Computed values

Hg$_{2}$Mn$_{3}$O$_{8}$ (C2/m), at T = 600 K
functional: r2SCAN+U
wavenumber below which modes carry 50% of the heat in a polycrystal with 100 nm grains: 81 cm⁻¹
wavenumber below which modes carry 90% of the heat in a polycrystal with 100 nm grains: 392 cm⁻¹